Calculated properties

At the r2SCAN-L level, La8GeSe4S3 (R-3m, rhombohedral) (remark: doubtful: it includes the strain energy of another functional's geometry) shows a ΔEf of -2.13 eV per atom.
At the vdW-DF-cx level, the neutral Si_Ge defect in GeSi5 (C2, monoclinic) (48-atom cell, Ge-rich) (remark: doubtful: it includes the strain energy of another functional's geometry) shows an E_form of -0.10 eV.